compound, symmetry, case, theory, remark, result
monoclinic hafnium dioxide, "P21/c, no. 14", "pair made of silicon incorporated on the hafnium sublattice and tin incorporated on the hafnium sublattice, charge -1, spin 1/2, about C1 symmetry, nucleus: O with 1 Si at 1.67 Å and 2 Hf at 2.35 to 2.45 Å, 2.86 Å from the atom with the most spin", DD-PBE0 on HSE06 geometries, this charge is never the stable one, isotropic ¹⁷O HFCC -52.5 MHz; ¹⁷O anisotropic HFCC A_aniso (A∥ = A_iso + 2A_aniso) -4.58 MHz; ¹⁷O quadrupole coupling constant -5.39 MHz; Voronoi spin population of the atom 0.050 electrons
alpha-quartz silicon dioxide, -, "pair made of carbon incorporated on the silicon sublattice and zirconium incorporated on the silicon sublattice, charge +1, spin 1/2, about C1 symmetry, nucleus: O with 1 Si at 1.68 Å, with the most spin", r²SCAN on HSE06 geometries, in a test radical the isotropic part was over 25% off the all-electron value, isotropic ¹⁷O HFCC -96.0 MHz; ¹⁷O anisotropic HFCC A_aniso (A∥ = A_iso + 2A_aniso) -130 MHz
tetragonal strontium titanium oxide, -, "rhenium incorporated on the titanium sublattice, charge +2, spin 1/2, about C1 symmetry, nucleus: O with 1 Re at 1.84 Å, 1 Ti at 2.18 Å and 2 Sr at 2.75 Å, 1.84 Å from the atom with the most spin", DFT-HSE06, some of the distortion may be the host's own, isotropic ¹⁷O HFCC 2.14 MHz; ¹⁷O anisotropic HFCC A_aniso (A∥ = A_iso + 2A_aniso) -1.89 MHz; ¹⁷O quadrupole coupling constant -0.73 MHz; ηQ 0.18; Voronoi spin population of the atom -0.017 electrons; spin-up minus spin-down p occupation in the atom's PAW sphere -0.021 electrons
zircon-type hafnium orthosilicate, -, "pair made of a silicon-on-hafnium antisite and a silicon-on-hafnium antisite, charge +3, spin 3/2, about C1 symmetry, nucleus: O with 1 Si at 1.70 Å and 1 Hf at 2.36 Å, with the most spin", DD-PBE0 on HSE06 geometries, -, isotropic ¹⁷O HFCC -14.6 MHz; ¹⁷O anisotropic HFCC A_aniso (A∥ = A_iso + 2A_aniso) -43.8 MHz; ¹⁷O quadrupole coupling constant -15.0 MHz; Voronoi spin population of the atom 0.902 electrons
monoclinic zirconium oxide, "P21/c, no. 14", "pair made of fluorine incorporated on the oxygen sublattice and gallium incorporated on the zirconium sublattice, charge -1, spin 1/2, on the O site with 3 Zr at a mean 2.09 Å, about C1 symmetry, nucleus: O with 1 Ga at 1.92 Å and 2 Zr at 2.01 to 2.11 Å, 1.92 Å from the atom with the most spin", DD-PBE0 on HSE06 geometries, this charge is never the stable one, isotropic ¹⁷O HFCC -63.7 MHz; ¹⁷O anisotropic HFCC A_aniso (A∥ = A_iso + 2A_aniso) -7.01 MHz; ¹⁷O quadrupole coupling constant -1.90 MHz; Voronoi spin population of the atom 0.050 electrons
sapphire (aluminium oxide), -, "iridium incorporated on the aluminum sublattice, charge -1, spin 1/2, about C1 symmetry, nucleus: O with 3 Al at 1.78 to 1.93 Å and 1 Ir at 2.27 Å, 2.27 Å from the atom with the most spin", DD-PBE0 on HSE06 geometries, -, isotropic ¹⁷O HFCC -110 MHz; ¹⁷O anisotropic HFCC A_aniso (A∥ = A_iso + 2A_aniso) -19.7 MHz; ¹⁷O quadrupole coupling constant 2.29 MHz; Voronoi spin population of the atom 0.122 electrons
cubic yttrium(III) oxide, "Ia-3, no. 206", "pair made of germanium incorporated on the yttrium sublattice and nitrogen incorporated on the oxygen sublattice, charge -1, spin 1/2, on the Y site with 6 O at a mean 2.28 Å, about C1 symmetry, nucleus: O with 3 Y at 2.15 to 2.21 Å, 2.84 Å from the atom with the most spin", DFT-HSE06, this charge is never the stable one, isotropic ¹⁷O HFCC -10.6 MHz; ¹⁷O anisotropic HFCC A_aniso (A∥ = A_iso + 2A_aniso) -2.28 MHz; ¹⁷O quadrupole coupling constant 0.82 MHz; ηQ 0.80; Voronoi spin population of the atom 0.019 electrons; integrated s spin density inside the atomic PAW sphere 0.001 electrons
rutile germanium oxide, -, "pair made of arsenic incorporated on the germanium sublattice and silicon incorporated on the germanium sublattice, charge 0, spin 1/2, about C2v symmetry, nucleus: O with 2 Ge at 1.87 to 1.90 Å and 1 As at 1.95 Å, 1.95 Å from the atom with the most spin, mean of 2 alike", DFT-HSE06, this charge is never the stable one, isotropic ¹⁷O HFCC -105 MHz; ¹⁷O anisotropic HFCC A_aniso (A∥ = A_iso + 2A_aniso) -16.0 MHz; ¹⁷O quadrupole coupling constant 8.36 MHz; ηQ 0.07; Voronoi spin population of the atom 0.098 electrons; integrated s spin density inside the atomic PAW sphere 0.012 electrons
A-lanthanum(III) oxide, -, "pair made of fluorine incorporated on the oxygen sublattice and an oxygen vacancy, charge -2, spin 3/2, on the O site with 6 La at a mean 2.73 Å and the O site with 4 La at a mean 2.39 Å, about Cs symmetry, nucleus: O with 4 La at 2.35 to 2.46 Å, 5.98 Å from the atom with the most spin", r²SCAN on HSE06 geometries, the ground state is unsure; in a test radical the isotropic part was over 25% off the all-electron value, isotropic ¹⁷O HFCC -2.52 MHz; ¹⁷O anisotropic HFCC A_aniso (A∥ = A_iso + 2A_aniso) -0.23 MHz
β-gallia, -, "pair made of nitrogen incorporated on the oxygen sublattice and tin incorporated on the gallium sublattice, charge +1, spin 1/2, on the Ga site with 6 O at a mean 2.00 Å and the O site with 3 Ga at a mean 1.87 Å, about Cs symmetry, nucleus: O with 3 Ga at 1.84 to 1.97 Å, 2.91 Å from the atom with the most spin", PBEsol on HSE06 geometries, -, isotropic ¹⁷O HFCC -4.49 MHz; ¹⁷O anisotropic HFCC A_aniso (A∥ = A_iso + 2A_aniso) -8.09 MHz; ¹⁷O quadrupole coupling constant 5.58 MHz; Voronoi spin population of the atom 0.049 electrons
ordered Hf0.5Zr0.5O2, "Pc, no. 7", "rhodium incorporated on the hafnium sublattice, polar orthorhombic phase, Hf and Zr in alternate (001) planes, charge -2, spin 1/2, about C1 symmetry, nucleus: O with 2 Zr at 2.14 to 2.22 Å, 1 Rh at 2.15 Å and 1 Hf at 2.22 Å, 2.15 Å from the atom with the most spin", DD-PBE0 on HSE06 geometries, -, isotropic ¹⁷O HFCC -9.05 MHz; ¹⁷O anisotropic HFCC A_aniso (A∥ = A_iso + 2A_aniso) -1.34 MHz; ¹⁷O quadrupole coupling constant -1.81 MHz; Voronoi spin population of the atom 0.005 electrons